First-principles data

At the r²SCAN+rVV10 on rev-vdW-DF2 geometries level, an ordered monolayer of the carboxylic acid C19H38O2 (R-COOH → RCOO* + ½ H2, R = octadecyl) on clean Pt(111) (1-molecule cell, 3.75 molecules/nm²) (remark: this kind of calculation missed its lab check; such changes were mostly too negative) shows a coating-induced work function change of -1.82 eV. At the r²SCAN+rVV10 on rev-vdW-DF2 geometries level, an ordered monolayer of the phosphonic acid C12H11O3P (R-PO(OH)2 → RPO3H* + H*, R = biphenyl-4-yl, H* on a surface anion) on uncoated rutile-phase SnO₂(110) (2-molecule cell, 4.66 molecules/nm²) (remark: this kind of calculation missed its lab check; sensitive to the slab's thickness; such changes were mostly too negative; not every molecule is bonded to the surface; protons moved, so the layer isn't quite the equation's product) shows a ΔΦ (vacuum level shift, no band bending) of -2.64 eV. At the r²SCAN+rVV10 on rev-vdW-DF2 geometries level, an ordered monolayer of the amine C10H6F17N (R-NH2 → RNH2*, R = 1H,1H,2H,2H-perfluorodecyl) on bare tetragonal SrTiO3(001), TiO2-ended (1-molecule cell, 1.65 molecules/nm²) (remark: this kind of calculation missed its lab check; such changes were mostly too negative) shows a ΔΦ (vacuum level shift, no band bending) of -1.04 eV. At the rev-vdW-DF2 level, an ordered monolayer of the amine C8H19N (R-NH2 → RNH2*, R = octyl) on clean Ir(111) (1-molecule cell, 3.93 molecules/nm²) (remark: this kind of calculation missed its lab check; such changes were mostly too negative) shows a coating-induced work function change of -3.11 eV.